DFT results

Hf2Ti2In (space group Pmmn) (2 + 2 superlattice) was studied in DFT (r2SCAN), where its mean distance from Hf to its 12 nearest neighbours equals 3.082 Å.